Ba3In2Ge2 (Immm) by WC -> electronic density of states near the Fermi level (within about 0.2 eV) 0.389 states/eV per atom
ZrO2, (110) film, about 7 Å thick, with Se for the outermost O by LDA -> ionization potential 4.8 eV
In3Te (R-3m), neutral H interstitial, 28-atom cell, from the pure elements by LDA -> ΔEf 0.8 eV
CsClF6 (R-3m) by r2SCAN -> cell length a 5.684 Å, lattice parameter c 15.05 Å
KLiZnTe2 (I-4m2) by r2SCAN -> CBM effective mass 0.20 m₀
(11-20)-oriented BaCdOPo surface (P63mc), 8.9 Å film by HSE06 -> EA 2.6 eV
CoAlO4 (Cmmm) by r2SCAN -> V/N 9 Å³/atom
BaFeO6I (P312), neutral I interstitial, 27-atom cell by r2SCAN (remark: not the ground state) -> max. displacement of host atoms 0.515 Å
SnGe3PbC5 (R3m) by HSE06 (remark: doubtful: it includes the strain energy of another functional's geometry) -> E_f 0.9 eV per atom
Sc3PdAg3O8 (C2/m), Cu_Ag (site 2 of 2), 1 in 6 by PBEsol -> substitution energy -0.3 eV
Hf2TiNi4Si4 (Immm), Co substituting for Ni, 1 in 12 by r2SCAN -> electronic density of states near the Fermi level (within about 0.4 eV) 0.393 states/eV per atom
V2TaMoS8 (P-6m2), Sb_S (site 4 of 4), 1 in 24 by LDA (remark: doubtful: it includes the strain energy of another functional's geometry) -> substitution energy 2.1 eV
TiMo6 (Fmmm), (100) surface, 6.3 Å film by PBEsol -> work function Φ 3.9 eV
LiCeCu2P2, (11-20) film, about 8 Å thick, with La for the outermost Ce by PBEsol -> work function Φ 3.2 eV
La4Br5Cl (C2/m) by r2SCAN -> E_f -2.0 eV per atom
BaFeAl3 (Pm-3m), Cu_Fe, 1 in 7 by PBEsol -> substitution energy 1.3 eV
(100)-oriented SrCoNiP2 surface (I-4m2), 3.8 Å film by HSE06 (remark: doubtful: it includes the strain energy of another functional's geometry) -> surface energy 1.0 J m-2
Sr2MgNiIn6 (P-3m1) by PBEsol -> electronic density of states near the Fermi level (within about 0.2 eV) 0.541 states/eV per atom, G_Hill 21.94 GPa, Young's modulus (Voigt–Reuss–Hill average) 56.74 GPa, elastic stiffness constant C11 85.98 GPa, elastic stiffness constant C12 33.97 GPa, elastic stiffness constant C13 28.14 GPa
Cd2GeSiP4 (I-4), S_P, 1 in 20 by r2SCAN -> substitution energy 0.3 eV
Rb2WClBr5 (I4mm) by LAK (remark: doubtful: it includes the strain energy of another functional's geometry) -> E_f -1.4 eV per atom
(001)-oriented LiPoO2Br surface (P21/m), 7.2 Å film by r2SCAN -> theoretical min. direct gap 2.102 eV
(110)-oriented Nb8Rh surface (I4/mmm), 20.5 Å film by r2SCAN -> electronic density of states near the Fermi level (within about 0.2 eV) 0.883 states/eV per atom
delta-Pd2Al3 (P-3m1), Cu_Al (11-fold site), 11.1% Cu by optB88-vdW -> electronic density of states near the Fermi level (within about 0.4 eV) 0.310 states/eV per atom
SrMnSb2 (P4/nmm) by LDA (remark: not the ground state) -> theoretical electronic band gap 0.0 eV
Ga3Al2N3P2 (R3m) by PET-MAD-S 1.6 (machine-learned potential) (remark: without LO-TO splitting) -> highest optical phonon frequency at Γ 734 1/cm
Co3Pd, slab cut parallel to the (0001) plane, about 8 Å thick by PBEsol+DMFT -> maximum dynamically screened moment of a d shell in the paramagnetic state 1.453 μ_B, maximum instantaneous local moment of a d shell 1.834 μ_B, quasiparticle mass enhancement 3.741
(10-10)-oriented ZrRuAl surface (P-62m), 14.7 Å film by r2SCAN -> mean distance to the closest neighbouring atom 2.603 Å, distance between the top and bottom atomic planes of the slab 12.80 Å, smallest interatomic separation 2.523 Å
Ga2Al2TeSe5 (P1) by PBEsol -> V/N 25 Å³/atom
orthorhombic Cu2GeSe3, S_Se (next to 3 Cu and 1 Ge), 1 in 15 by SG4 (remark: doubtful: it includes the strain energy of another functional's geometry) -> substitution energy -0.2 eV
Li4V4Os4Sn3Pb (P-43m) by HSE06 -> theoretical electronic band gap 0.8 eV
rhombohedral Ba2BiTaO6, vanadium substitutional on Bi, 1 in 4 by r2SCAN+rVV10 -> cell spin magnetic moment 2 μ_B, largest single-site spin moment (m_max) 1.702 μ_B
Hf2ZrNbN3 (R3m) by HSE06 -> electronic density of states near the Fermi level (within about 0.2 eV) 0.317 states/eV per atom